[HSE06] D03 Cu₃Al, +2% strain along the [001] axis, no transverse cell relaxation (remark: without LO-TO splitting): top zone-centre optical mode = 271 cm^-1